Simulation summary

Sc4Te4Se [C2/m]; r²SCAN+rVV10; average Sc Bader charge: 1.61 e; average Te Bader charge: -1.22 e; average Se Bader charge: -1.58 e
LaAg3Al [I4mm]; DFT (r2SCAN); Bader volume averaged over La sites: 23.9 Å³; Bader volume averaged over Ag sites: 24.3 Å³; Bader volume averaged over Al sites: 13.0 Å³
K2Pb3Br8 [C2/m]; r²SCAN+rVV10; shortest Pb–Br distance: 2.95 Å; shortest K–Br distance: 3.24 Å
Cs2CdZnF6 [Fm-3m]; DFT (r2SCAN); electron effective mass: 0.44 m0
CsLiCeSe3 [P2_1/m]; r²SCAN+rVV10; formation enthalpy: -1.70 eV per atom
Zr5VSb2 [I4/mcm], 121Sb Mössbauer spectrum; DFT (r2SCAN); Sb IS vs. InSb: 2.00 mm/s; e²qQ for Sb: 5.81 mm/s; EFG tensor eigenvalue Vzz for Sb: 13.2 ×10²¹ V/m²; ηQ(Sb): 1
LaGa3(BO3)4 [R32]; hybrid DFT (HSE06); calculated minimum vertical gap between the valence and conduction bands: 6.67 eV; calculated Eg^SOC: 6.59 eV
Y2Th [R-3m]; DFT (r2SCAN); 450 nm reflectance: 70 %; 550 nm reflectance: 67 %; 633 nm reflectance: 62 %; 650 nm reflectance: 61 %
Y4Sb3S [Cmmm]; r²SCAN+rVV10; EFG tensor eigenvalue Vzz for S: 1.25 ×10²¹ V/m²; ηQ(S): 0.09; absolute value of the nuclear quadrupole coupling constant of sulfur: 2.09 MHz; position of the highest-frequency peak in the sulfur NQR spectrum: 1.05 MHz
BaCaZn [P4/nmm]; r²SCAN+rVV10; wavelength of the dip in reflectivity: 410 nm; reflectance at the dip: 40 %
KMoCl6 [Cm]; r²SCAN+U+rVV10; shortest Mo–Cl distance: 2.29 Å; shortest K–Cl distance: 3.31 Å
Rb2WBr4F2 [C2/m]; r²SCAN+U+rVV10; energy offset ΔE to the next same-spin valence band: 0.60 eV
NaClO4·2H2O [P-1]; r²SCAN+SOC; SOC-induced valence-band spin splitting: 0.00 meV; α (VB spin splitting): 0.00 eV Å; CB spin splitting: 0.00 meV; conduction band spin splitting parameter αc: 0.00 eV Å
Sc6PdGa5 [Cmmm]; DFT (r2SCAN); imaginary dielectric function ε2 (interband only) at 0.5 eV: 36; imaginary dielectric function ε2 (interband only) at 0.75 eV: 29; imaginary dielectric function ε2 (interband only) at 1 eV: 29; imaginary dielectric function ε2 (interband only) at 1.25 eV: 31; imaginary dielectric function ε2 (interband only) at 1.5 eV: 28; imaginary dielectric function ε2 (interband only) at 2 eV: 22
C7H7NO4 [Pna21]; DFT (r2SCAN); r2SCAN gap without SOC: 2.28 eV
Li2MnBr6 [P-31m]; r²SCAN+U+rVV10; absolute value of the nuclear quadrupole coupling constant of manganese: 0.468 MHz; position of the highest-frequency peak in the manganese NQR spectrum: 0.140 MHz; EFG tensor eigenvalue Vzz for Br: 40.5 ×10²¹ V/m²; ηQ(Br): 0.09; absolute value of the nuclear quadrupole coupling constant of bromine: 302 MHz; position of the highest-frequency peak in the bromine NQR spectrum: 151 MHz